Calculated properties

| crystal | symmetry | functional | net magnetic moment μ [μ_B/atom] |
|---|---|---|---|
| monoclinic Ru2Se3S | P21, monoclinic | r²SCAN+rVV10 | 0.00 |
| cubic Sc7O8 | Fm-3m, cubic | r²SCAN | 0.00 |